Formula, Symmetry, Method, Computed bandgap energy [eV]
ThNI (thorium nitride iodide), P4/nmm, an optimally tuned hybrid with spin-orbit coupling, 3.54